## Cs2Ca2PAs (P4mm), neutral Cs vacancy (next to 2 As, 4 Ca, 4 Cs and 4 P), 48-atom simulation cell
DFT-LDA results
theoretical largest gap near EF: 1.433 eV
theoretical gap between the highest occupied and lowest unoccupied levels: 0.000 eV

## Mg3Ir2CuIn3 (P-62m), Li substituting for Mg, 1 in 9
r2SCAN+SOC results
mean density of states in a window of roughly ±0.4 eV centred on EF: 0.396 states/eV per atom

## Nb6Mn7 (R-3m)
BEEF-vdW results
remark: doubtful: it includes the strain energy of another functional's geometry
formation energy per atom: -0.10 eV atom⁻¹

## NbWS4 (R3m), substitutional Se on the S site (site 3 of 8), 1/24 substitution
HISS results
mean density of states in a window of roughly ±0.4 eV centred on EF: 0.303 states/eV per atom

## IrCo2 (P-6m2), (11-20) surface, 5.2 Å thick
DFT (PBEsol) results
remark: not the ground state
magnetization M: 1.31 μB/atom

## Cs2RbFeF6 (Fm-3m), (1 1 0) surface, 6.5 Å thick
HISS results
largest local spin magnetic moment μ_spin: 4.285 μB

## chromium(II) bromide (P42/mnm), (0 0 1) surface, 3.7 Å thick
PBEsol+U results
ionization potential (IP): 6.20 eV

## Cs2SeF4Cl2 (I4/m), (101) surface, 5.8 Å film
HISS+SOC results
electron affinity χ: 2.69 eV

## hexagonal Gd2O2S (P-3m1), (11-20) surface, 5.7 Å film
DFT (PBEsol) results
electron affinity χ: 2.49 eV

## HfNb2VO8 (Cmmm)
DFT (PBEsol) results
mean density of states in a window of roughly ±0.4 eV centred on EF: 0.413 states/eV per atom
spin polarisation near the Fermi level: 65.65 %
largest local spin magnetic moment μ_spin: 1.528 μB

## Zr2ZnSi (Amm2), neutral Si vacancy, 28-atom simulation cell
DFT (r2SCAN) results
mean density of states in a window of roughly ±0.4 eV centred on EF: 0.704 states/eV per atom

## 2H-CuAlO2 (P63/mmc), P substituting for O, 1 in 16
DFT (r2SCAN) results
net spin magnetisation per cell: 1.002 μB
largest local spin magnetic moment μ_spin: 0.282 μB

## Ni2Pd4AgBi (P4/mmm)
DFT (PBEsol) results
Poisson's ratio (Voigt–Reuss–Hill average): 0.376
aggregate compressional wave velocity VP: 4.359 km s⁻¹
transverse sound velocity vt of the polycrystalline aggregate: 1.945 km s⁻¹
θD^el: 265.5 K

## W3MoS2Se4Te2 (P3m1), substitutional As on the Se site (site 3 of 4), 1/12 substitution
EV93 results
remark: doubtful
net spin magnetisation per cell: 0.236 μB
largest local spin magnetic moment μ_spin: 0.031 μB

## RbNaHgF6 (P312), (11-20) surface, 8.8 Å thick
hybrid DFT (HSE06) results
theoretical smallest valence-to-conduction band gap at the same k-point: 0.259 eV

## BaScSn (P4/nmm)
DFT (PBEsol) results
formation energy per atom: -0.62 eV atom⁻¹